Within r2SCAN+rVV10, orthorhombic RhBi3 in No. 62 is found to have a bulk elastic modulus of 49 GPa.

orthorhombic LiPt2Ge in No. 63 was studied in DFT-r2SCAN, where its bulk elastic modulus equals 139 GPa.